[r2SCAN] Cd4SnSiO8 [F-43m] (remark: doubtful: it includes the strain energy of another functional's geometry): alloy formation enthalpy from the Fd-3m parent compounds Cd2SnO4 and Cd2SiO4 = 16.68 meV/atom